Computed values

* glassy Al0.88Si0.12O1.56: r2SCAN (remark: a learned potential made the glass) static dielectric constant 7.66
* glassy S-Ge-Se-P (30 at.% Ge, 20 at.% Se and 10 at.% P, balance S): r2SCAN (remark: a learned potential made the glass) static dielectric constant 8.45
* amorphous Zn70W20Ge10 oxide: r2SCAN (remark: a learned potential made the glass) static dielectric constant 12.2
* amorphous Si54La40Sr6 oxynitride with 10% N: r2SCAN (remark: a learned potential made the glass) static dielectric constant 12.8
* amorphous Hf53Nb47 oxide: r2SCAN (remark: a learned potential made the glass) static dielectric constant 19.8
* a-SiO₂-K₂O-Na₂O-Li₂O (molar ratio 67.5:18.5:10.6:3.3): r2SCAN (remark: a learned potential made the glass) static dielectric constant 5.97
* amorphous Si49C33N18 at 2.359 g/cm³: r2SCAN (remark: a learned potential made the glass) static dielectric constant 10.6
* glassy silicon-hydrogen (65 at.% Si and 35 at.% H, ρ = 2.253 g/cm³): r2SCAN (remark: a learned potential made the glass) static dielectric constant 12.8
* glassy La0.59Ta0.31Zr0.05Te0.05O1.86: r2SCAN (remark: a learned potential made the glass) static dielectric constant 22.9
* amorphous La78Hf14Zr8 oxide: r2SCAN (remark: a learned potential made the glass) static dielectric constant 26.3
* a-ZnO-GeO₂-WO₃-Ga₂O₃ (molar ratio 40.4:31.9:21.3:6.4): r2SCAN (remark: a learned potential made the glass) static dielectric constant 10.6
* glassy La0.5Ti0.5O1.75: r2SCAN (remark: a learned potential made the glass) static dielectric constant 23.9
* glassy Si0.62Mg0.29B0.09O1.67: r2SCAN (remark: a learned potential made the glass) static dielectric constant 5.49
* glassy silicon magnesium oxynitride (Si0.69Mg0.31O0.676N0.676): r2SCAN (remark: a learned potential made the glass) static dielectric constant 8.45
* amorphous Si95Al5 oxynitride with 16% N: r2SCAN (remark: a learned potential made the glass) static dielectric constant 4.38
* glassy Hf0.63Ti0.27Ta0.1O2.05: r2SCAN (remark: a learned potential made the glass) static dielectric constant 20.2
* glassy Si0.5La0.26Zr0.16B0.08O1.83: r2SCAN (remark: a learned potential made the glass) static dielectric constant 11.7
* glassy Te0.57Si0.19S0.14Ge0.1: r2SCAN (remark: a learned potential made the glass) static dielectric constant 14.6
* glassy La0.5Ba0.25Zr0.25O1.5: r2SCAN (remark: a learned potential made the glass) static dielectric constant 22.4
* glassy C-Si-N-B (24 at.% Si, 14 at.% N and 10 at.% B, balance C, ρ = 2.998 g/cm³): r2SCAN (remark: a learned potential made the glass) static dielectric constant 14.8
* glassy silicon boron lanthanum oxynitride (Si0.68B0.17La0.15O0.566N0.849): r2SCAN (remark: a learned potential made the glass) static dielectric constant 9.81
* glassy Zn0.74Mg0.15Zr0.11O1.11: r2SCAN (remark: a learned potential made the glass) static dielectric constant 13.2
* glassy Te0.64Sb0.18Si0.18: r2SCAN (remark: a learned potential made the glass) static dielectric constant 23.9
* amorphous Ta55Al18Nb16Hf11 oxide: r2SCAN (remark: a learned potential made the glass) static dielectric constant 15.4
* glassy H-C-O-Si (30 at.% C, 10 at.% O and 10 at.% Si, balance H, ρ = 1.968 g/cm³): r2SCAN (remark: a learned potential made the glass) static dielectric constant 4.26
* glassy Si0.52Al0.24Y0.24O1.76: r2SCAN (remark: a learned potential made the glass) static dielectric constant 7.67
* amorphous B53Y23Si19Al5 oxynitride with 43% N: r2SCAN (remark: a learned potential made the glass) static dielectric constant 8.95
* amorphous As41Se59: r2SCAN (remark: a learned potential made the glass) static dielectric constant 11.9
* glassy Hf0.78Lu0.22O1.89: r2SCAN (remark: a learned potential made the glass) static dielectric constant 17.2
* glassy InZnOx (In:Zn = 62:38): r2SCAN (remark: a learned potential made the glass) static dielectric constant 13.6
* glassy Nb0.57Ti0.37Ta0.06O2.31: r2SCAN (remark: a learned potential made the glass) static dielectric constant 28.5
* glassy Hf0.51Ti0.35Lu0.14O1.93: r2SCAN (remark: a learned potential made the glass) static dielectric constant 21.2